DFT results

| Compound | Symmetry | System | Functional | Remark | Result |
|---|---|---|---|---|---|
| Sc3RuCl4 | I4/m | - | r2SCAN+rVV10 | the magnetic order is undecided | magnetization M 0.00 Bohr magnetons per atom |
| Y2Ti3O9 | Pnma | - | HSE | - | calculated Eg^dir 3.85 eV; calculated E_gap with SO coupling 3.85 eV |
| chalcopyrite CuGaTe2 | - | interstitial hydrogen atom | the study of a defect (r2SCAN+rVV10, against HSE06's band edges) | - | E_f(defect) at EF = (EV + EC)/2 for the most favorable chemical potentials 1.91 eV |
| Cr2GeO6(3 9 1) slab | Cmmm | - | r²SCAN | - | work function 6.48 eV |
| BeB2O4 | R-3 | - | r²SCAN | - | calculated energy gap 8.26 eV |
| CsSc3Ta2W2O16 | P2/c | - | r²SCAN | - | formation energy per atom -3.08 eV atom⁻¹ |
| Li2Si6O13 | P21/c | - | r²SCAN | - | formation energy per atom -2.91 eV atom⁻¹ |
| Cu5O5N | P-1 | - | r2SCAN+U+rVV10 | - | B0 62 GPa |